SmTl(111) slab [Pm-3m, No. 221], a half layer of Tl termination above Sm by DFT-r2SCAN → workfunction 3.5 eV
TlFe2S2(011) slab [Cmcm, No. 63], S termination above S and Tl2Fe4 by DFT-r2SCAN → workfunction 4.1 eV
C14 MoBe2(10-10) slab [P6_3/mmc, No. 194], 2 Be termination above 2 Be and Mo2Be by DFT-r2SCAN → workfunction 4.8 eV
Mg3Ru2 [P4132], (111) surface, ending in 3 Mg over 3 Mg and 3 Ru by DFT-r2SCAN → workfunction 3.9 eV
CoSn-type RhPb(10-10) slab, a half layer of RhPb termination above Pb by DFT-r2SCAN → workfunction 4.0 eV
In8IrO8(110) slab [Fm-3m, No. 225], 2 In termination above 2 O by DFT-r2SCAN → workfunction 5.1 eV
VCr2Ga(010) slab [Ama2, No. 40], VCr termination above 2 Cr by DFT-r2SCAN → workfunction 3.9 eV
PrAgPb(0001) slab [P6_3mc, No. 186], Pr termination above Pb by DFT-r2SCAN → workfunction 2.9 eV
SnGe [P63mc], (10-11) surface, ending in half a plane of Sn over Ge by DFT-r2SCAN → workfunction 4.3 eV
YCo3B2(0001) slab [P6/mmm, No. 191], a half layer of Co termination above YB2 by DFT-r2SCAN → workfunction 3.9 eV
Ta2As [Pnnm], (010) surface, ending in Ta over TaAs by DFT-r2SCAN → workfunction 4.5 eV
Cu2HfIn [Fm-3m], (111) surface, ending in In over Cu by DFT-r2SCAN → workfunction 4.4 eV
Y3ScIn12(001) slab [P4/mmm, No. 123], YIn termination above 2 In, YIn, 2 In and YIn by DFT-r2SCAN → workfunction 3.3 eV
TiCr2 [Fd-3m], (111) surface, ending in Ti over Cr by DFT-r2SCAN → workfunction 3.5 eV
Co13Ga3(111) slab [Amm2, No. 38], Co7Ga termination above Co6Ga2 by DFT-r2SCAN → workfunction 5.0 eV
SmMn2Si2 [I4/mmm], (101) surface, ending in Sm over Mn by DFT-r2SCAN → workfunction 2.8 eV
Sr7In3O2(001) slab [Cmmm, No. 65], Sr2In3 termination above Sr5O2 by DFT-r2SCAN → workfunction 3.1 eV
LaMgGa(0001) slab [P-62m, No. 189], Mg3Ga2 termination above La3Ga by DFT-r2SCAN → workfunction 3.7 eV
β′-AuZn(111) slab, Zn termination above Au by DFT-r2SCAN → workfunction 4.4 eV
Pd5Ge [C2/m], (110) surface, ending in Pd over Pd and Ge by DFT-r2SCAN → workfunction 5.0 eV
Hf5Al3N(10-10) slab [P6_3/mcm, No. 193], Al termination above Hf by DFT-r2SCAN → workfunction 4.6 eV
Sc3Rh4Zn(10-11) slab [R-3m, No. 166], Rh termination above Sc, Rh, Sc, Rh and Sc by DFT-r2SCAN → workfunction 3.7 eV
Sr2RhIrO6(001) slab [C2/m, No. 12], a half layer of SrO termination above O and Rh by DFT-r2SCAN → workfunction 3.0 eV
ZnCr2Te4(100) slab [Fd-3m, No. 227], 2 Te termination above 2 Cr by r2SCAN+rVV10 → workfunction 5.2 eV
Hf2Hg(101) slab [I4/mmm, No. 139], a half layer of Hg termination above Hf by DFT-r2SCAN → workfunction 3.9 eV
Li4Si2H(021) slab [Cmmm, No. 65], Li termination above Li and Si by DFT-r2SCAN → workfunction 2.5 eV
CuAl2-type Zr2Rh(110) slab, 2 Zr termination above Zr by DFT-r2SCAN → workfunction 3.5 eV
Sc5As4Se(011) slab [Immm, No. 71], a half layer of Se termination above Sc by DFT-r2SCAN → workfunction 3.8 eV
Y4MgAg2Zn(0001) slab [R-3m, No. 166], Ag termination above Y by DFT-r2SCAN → workfunction 3.1 eV
Co4N [Pm-3m], (111) surface, ending in 4 Co over N by DFT-r2SCAN → workfunction 5.1 eV
MgZr3PdPt2In2 [Amm2], (131) surface, ending in Pd0.5In (out of PdIn) over Zr by DFT-r2SCAN → workfunction 4.2 eV
Ti2Pd3(110) slab [Cmcm, No. 63], Pd termination above Ti by DFT-r2SCAN → workfunction 4.1 eV